First-principles data

Mg12Bi7Sb (R-3, no. 148) was studied in HSE06, where its calculated energy band gap equals 0.79 eV.
VNiSi (Pnma, no. 62) (double counting: fixed, bands: pbesol, kelvin: 600) was studied in PBEsol+DMFT at 600 K with a fixed double counting, paramagnetic, where its charge gap of the paramagnetic DMFT solution equals 0.0 eV, its correlation-induced mass enhancement calculated with DMFT equals 1.45, its DMFT Sommerfeld coefficient per mole of formula units equals 8.6 mJ/(mol K²), its largest PM-state long-lived site magnetic moment along one axis calculated with DMFT equals 0.48 μ_B and its largest equal-time local moment ⟨m_z²⟩^(1/2) from dynamical mean-field theory (DMFT) equals 1.97 μ_B.